Simulation summary

[DFT-r2SCAN] W₃Re (R3̄m): density of states within about 0.2 eV of the Fermi level = 0.643 states/eV per atom, mean Fermi velocity = 6.953 10⁵ m/s
[PBE+D2] ZrGa₃ (I4/mmm): density of states within about 0.2 eV of the Fermi level = 0.291 states/eV per atom, mean Fermi velocity = 7.189 10⁵ m/s
[DFT-PBEsol] YNi₂P₂ (I4/mmm), (100) surface, thickness t = 3.8 Å: density of states within about 0.2 eV of the Fermi level = 0.658 states/eV per atom
[DFT-r2SCAN] 1T-TiSe₂: density of states within about 0.2 eV of the Fermi level = 0.241 states/eV per atom, mean Fermi velocity = 3.946 10⁵ m/s
[DFT-PBE] ordered Zr₀.₅Ti₀.₅N (P6̄m2), (112̄0) surface, thickness t = 4.6 Å: density of states within about 0.2 eV of the Fermi level = 0.676 states/eV per atom
[DFT-PBE] Ge₃Si₂C₃ (P3m1): density of states within about 0.2 eV of the Fermi level = 0.200 states/eV per atom
[BLYP] B27 TiSi, (001) surface, thickness t = 9.9 Å: density of states within about 0.2 eV of the Fermi level = 0.852 states/eV per atom
[DFT-PBE] PdSi (P4/nmm): density of states within about 0.2 eV of the Fermi level = 0.253 states/eV per atom, mean Fermi velocity = 7.057 10⁵ m/s
[optB86b-vdW] InSb (Pmmn), (010) surface, thickness t = 6.1 Å: density of states within about 0.2 eV of the Fermi level = 0.704 states/eV per atom
[DFT-PBEsol] δ′-NbN (P6₃/mmc): density of states within about 0.2 eV of the Fermi level = 0.201 states/eV per atom, mean Fermi velocity = 4.761 10⁵ m/s
[DFT-PBE] hcp Gd (P63/mmc) (remark: doubtful): density of states within about 0.2 eV of the Fermi level = 1.833 states/eV per atom, spin polarisation near the Fermi level = -36.05 %
[DFT-r2SCAN] TiGeSi (C2/c): density of states within about 0.2 eV of the Fermi level = 0.341 states/eV per atom
[PBE+D3(BJ)] HfPtSe₂Te₂ (Pm): density of states within about 0.2 eV of the Fermi level = 0.163 states/eV per atom
[DFT-PBEsol] MgScGe2 (Amm2), (010) surface, 8.1 Å film: density of states within about 0.2 eV of the Fermi level = 0.564 states/eV per atom
[DFT (LDA)] TiMo₂ (Fmmm), (010) surface, thickness t = 6.9 Å: density of states within about 0.2 eV of the Fermi level = 1.350 states/eV per atom
[DFT-PBE] TiPtSi2 (Pmn21), (100) surface, 8.1 Å film: density of states within about 0.2 eV of the Fermi level = 0.484 states/eV per atom
[DFT-PBEsol] Au₃Ag (C2/m), (010) surface, thickness t = 8.6 Å: density of states within about 0.2 eV of the Fermi level = 0.267 states/eV per atom
[DFT-PBEsol] ZrTiSi2 (Pmn21), (100) surface, 5.5 Å film: density of states within about 0.2 eV of the Fermi level = 0.551 states/eV per atom
[PBE+D3(BJ)] SnBi, slab model of the (001) surface, ~10 Å thick, outermost Sn replaced by Al (remark: doubtful): density of states within about 0.2 eV of the Fermi level = 0.555 states/eV per atom
[DFT-PBE] white tin (Sn), (101) surface, thickness t = 11.3 Å: density of states within about 0.2 eV of the Fermi level = 0.467 states/eV per atom
[DFT-r2SCAN] PtCu, slab model of the (112̄0) surface, around 10 Å thick, {110} surface in the parent cubic setting (remark: doubtful): density of states within about 0.2 eV of the Fermi level = 0.516 states/eV per atom
[rev-vdW-DF2] TiMoSi2, (100) film, about 8 Å thick (on the ordered crystal's own axes), with Hf for the outermost Ti: density of states within about 0.2 eV of the Fermi level = 0.613 states/eV per atom
[DFT-PBEsol] Fe₂PtPd (Pmmm): density of states within about 0.2 eV of the Fermi level = 0.635 states/eV per atom, mean Fermi velocity = 4.479 10⁵ m/s, spin polarisation near the Fermi level = -47.03 %, largest spin moment on one atom = 2.939 μB
[DFT-PBEsol] InAlPSb (R3m): density of states within about 0.2 eV of the Fermi level = 0.079 states/eV per atom